HSE06 on r²SCAN+rVV10 geometries run on Mg/Ti co-substituted wurtzite AlN with cation-site fractions of 8.33% Mg and 8.33% Ti, (0001)-oriented film at +1% epitaxial strain, biaxial, one Al₄₀Mg₄Ti₄N₄₈ special quasirandom structure, uniform switching through the hexagonal layered (h-BN-type) phase (remark: not checked against measurements) finished: ferroelectric switching barrier = 246.8 meV per formula unit
DFT-r2SCAN run on polar orthorhombic HfO₂ (space group 29) with cation-site La at 6.25% and compensating O vacancies on 1.56% of the O sublattice, (001) film with ε_xx = ε_yy = 0% in the film plane, one Hf₃₀La₂O₆₃ SQS supercell, all polar units switched together via the tetragonal phase (remark: not checked against measurements; the tetragonal structure is distorted) finished: ferroelectric switching barrier = 67.6 meV per formula unit, energy of the switched state relative to the initial state, with the dopant sites unchanged = 45.0 meV per formula unit, P_s along c (ΔP/2) = 45.7 μC/cm2
DFT-r2SCAN run on Mg/Hf co-substituted wurtzite AlN with cation-site fractions of 8.33% Mg and 8.33% Hf, (0001)-oriented film at +1% epitaxial strain, biaxial, one Al₄₀Mg₄Hf₄N₄₈ special quasirandom structure, uniform switching through the hexagonal layered (h-BN-type) phase (remark: not checked against measurements) finished: ferroelectric switching barrier = 262.3 meV per formula unit, energy of the switched state relative to the initial state, with the dopant sites unchanged = 3.2 meV per formula unit, P_s along c (ΔP/2) = 118.9 μC/cm2
HSE06 on r²SCAN+rVV10 geometries run on Zn/Zr co-substituted wurtzite AlN with cation-site fractions of 16.7% Zn and 16.7% Zr, (0001)-oriented film at +1% epitaxial strain, biaxial, one Al₃₂Zn₈Zr₈N₄₈ special quasirandom structure, uniform switching through the hexagonal layered (h-BN-type) phase (remark: not checked against measurements) finished: ferroelectric switching barrier = 253.3 meV per formula unit
DFT-r2SCAN run on Mg/W co-substituted wurtzite GaN with cation-site fractions of 25% Mg and 8.33% W, zero stress, single Ga₃₂Mg₁₂W₄N₄₈ SQS, homogeneous polarization switching via the nonpolar h-BN-like phase (remark: not checked against measurements) finished: ferroelectric switching barrier = 268.0 meV per formula unit, energy of the switched state relative to the initial state, with the dopant sites unchanged = 18.0 meV per formula unit, P_s along c (ΔP/2) = 126.4 μC/cm2
HSE06 on r²SCAN+rVV10 geometries run on polar orthorhombic ZrO₂ (space group 29) with cation-site Er at 6.25% and compensating O vacancies on 1.56% of the O sublattice, uniform switching with polar-spacer interchange, (001) film, ε_biax = -2%, one quasirandom Zr₃₀Er₂O₆₃ cell (remark: not checked against measurements) finished: ferroelectric switching barrier = 34.9 meV per formula unit
HSE06 on r²SCAN+rVV10 geometries run on wurtzite ZnO with Li on 8.33% of the cation sites and Sc on 8.33% of the cation sites, stress-free, one quasi-random Zn40Li4Sc4O48 cell, lowest unconstrained path found for polarization reversal in 48 formula units (remark: not checked against measurements) finished: ferroelectric switching barrier = 64.2 meV per formula unit
DFT (LDA) run on polar Pca2₁ phase of HfO₂ with 6.25 cat.% Y and 6.25 cat.% Nb, uniform switching with polar-spacer interchange, (001) film, ε_biax = -2%, one quasirandom Hf₂₈Y₂Nb₂O₆₄ cell (remark: not checked against measurements) finished: ferroelectric switching barrier = 65.3 meV per formula unit, energy of the switched state relative to the initial state, with the dopant sites unchanged = -1.3 meV per formula unit, P_s along c (ΔP/2) = 61.9 μC/cm2
DFT-PBEsol run on polar orthorhombic (Pca21) ZrO₂, (011) film, biaxial strain ε = +1%, uniform switching, tetragonal pathway (remark: not checked against measurements) finished: ferroelectric switching barrier = 45.0 meV per formula unit, P_s along c (ΔP/2) = 51.9 μC/cm2
DFT-r2SCAN run on polar orthorhombic HfO₂ (space group 29) with cation-site Er at 6.25% and compensating O vacancies on 1.56% of the O sublattice, (111) film with ε_xx = ε_yy = +2% in the film plane, one Hf₃₀Er₂O₆₃ SQS supercell, all polar units switched together via the tetragonal phase (remark: not checked against measurements; the tetragonal structure is distorted) finished: ferroelectric switching barrier = 45.2 meV per formula unit, energy of the switched state relative to the initial state, with the dopant sites unchanged = 12.3 meV per formula unit, P_s along c (ΔP/2) = 41.8 μC/cm2
DFT-r2SCAN run on Zn/Mo co-substituted wurtzite GaN with cation-site fractions of 25% Zn and 8.33% Mo, cell relaxed to zero stress, single Ga₃₂Zn₁₂Mo₄N₄₈ SQS, lowest-energy polarization inversion path found with no imposed uniformity, 48 f.u. (remark: not checked against measurements; an electronic state is unsure; a structure has almost no gap, so the k-mesh may be too coarse) finished: ferroelectric switching barrier = 94.1 meV per formula unit
DFT (LDA) run on Li/Ti co-substituted wurtzite GaN with cation-site fractions of 12.5% Li and 25% Ti, cell relaxed to zero stress, single Ga₃₀Ti₁₂Li₆N₄₈ SQS, lowest-energy polarization inversion path found with no imposed uniformity, 48 f.u. (remark: not checked against measurements) finished: ferroelectric switching barrier = 63.7 meV per formula unit